DFT results

1. SrTiF6 (strontium hexafluorotitanate) (R-3m, No. 166): r²SCAN lowest zone-centre optic mode frequency (negative when imaginary) -47.17 cm-1
2. Li1 S1 Sb1 Se1 (Pm, No. 6): HSE06 lowest zone-centre optic mode frequency (negative when imaginary) 97.25 cm-1
3. AlB2-type HfB2 (P6/mmm), +2.25% biaxial strain in the (10-10) plane, other dimensions held: HSE06 lowest zone-centre optic mode frequency (negative when imaginary) 416.9 cm-1
4. Br2 Cl4 Cs2 Hf1 (I4/mmm, No. 139): r²SCAN lowest zone-centre optic mode frequency (negative when imaginary) 34.62 cm-1, one-third of the trace of the high-frequency dielectric tensor 2.877, orientationally averaged refractive index in the long-wavelength limit 1.696, extraordinary minus ordinary refractive index 0.031
5. W2P (I4/mcm), on the lattice of W2B: r²SCAN lowest zone-centre optic mode frequency (negative when imaginary) 153.5 cm-1
6. Nb1 Ru2 Ti1 (P4/mmm, No. 123), +2.4% shear strain between [100] and [001]: PET-OMAD-S (machine-learned potential) lowest zone-centre optic mode frequency (negative when imaginary) 123.8 cm-1
7. FrRb2Ag3P2 (R-3m): HSE06 lowest zone-centre optic mode frequency (negative when imaginary) 38.11 cm-1
8. Ni6 Sn1 W1 (P4/mmm, No. 123): PBEsol lowest zone-centre optic mode frequency (negative when imaginary) 108.5 cm-1
9. Ca1 O6 Pt1 W1 (P312, No. 149): LDA lowest zone-centre optic mode frequency (negative when imaginary) 105.5 cm-1, one-third of the trace of the high-frequency dielectric tensor 5.585, orientationally averaged refractive index in the long-wavelength limit 2.363, extraordinary minus ordinary refractive index -0.604
10. Sr2NH (strontium nitride hydride) (P-3m1, No. 164), on the lattice of Ba2NH: PET-MAD-S 1.6 (machine-learned potential) lowest zone-centre optic mode frequency (negative when imaginary) 91.25 cm-1
11. InSe (indium monoselenide) (C2/m, No. 12), -1.5% uniaxial strain along [001]: r²SCAN+D3(BJ) (remark: doubtful: it relaxed to a cell whose proportions differ from the given one's by over 8%) lowest zone-centre optic mode frequency (negative when imaginary) 60.87 cm-1
12. BaCa3Se4 (P4/mmm), at 8 GPa: PBEsol lowest zone-centre optic mode frequency (negative when imaginary) 41.21 cm-1, one-third of the trace of the high-frequency dielectric tensor 6.299, orientationally averaged refractive index in the long-wavelength limit 2.510, extraordinary minus ordinary refractive index 0.006